According to HSE06 at r2SCAN's lattice, C on O's site next to Ta on Hf's site in HfO2 in Pca21 (charge -1, at a 4-fold site of O, C1 symmetry) has a C–Ta bond length at the defect of 1.921 Å.

At the PBEsol at r2SCAN's lattice level, a carbon dopant on an oxygen site paired with a tantalum dopant on a zirconium site in monoclinic zirconium dioxide in #14 (charge state -1, 4-fold coordinated O site, C1 symmetry) shows a C–Ta bond length at the defect of 1.991 Å.